Calculated properties

[MS-B86bl] Ni2CoScB2 (space group #66) (remark: doubtful: the cell and its end members may not have kept one structure): E_mix (ref. ScCo3B2 and ScNi3B2, both P6/mmm) = -19.41 meV per atom